Computed values

formula	symmetry	functional	average volume per atom [Å³/atom]
tetragonal As₂BaCuNi	I-4m2	PBE	21